DFT results

Formula	Space group	Case	Method	Result
KCuTiSe3	Cmc21	temperature: 300	Boltzmann equation in PET-MAD (on a structure that the potential relaxed and DFT didn't)	free path beyond which half of the heat is carried at 300 K by the Boltzmann equation in a learned potential 9.2 nm
Mn₃RhC	Pm3̄m	transition: Néel	PBE force theorem	Curie-Weiss temperature by the force theorem -847 K